Simulation summary

1. a single Mo adatom on W(110) with In in a quarter of its top layer: r2SCAN+rVV10 (remark: the added element's arrangement is assumed) dTS(ad–W), shortest, lowest-barrier hop 2.33 Å, height h at the TS of the most favorable hop, above the top atom of the clean surface 1.54 Å, Bader charge at the saddle point of the lowest-barrier hop 0.17 e, magnitude of the adatom's Hirshfeld spin moment at the transition state of the lowest-barrier hop 2.99 μ_B